We ran DFT-r2SCAN on TaPdAl2 (#123) and found that its mean interband ε2 from 800 to 2500 nm is 30. When Hf4C2PS (#187) is calculated with DFT-r2SCAN, the mean interband ε2 from 800 to 2500 nm is 18.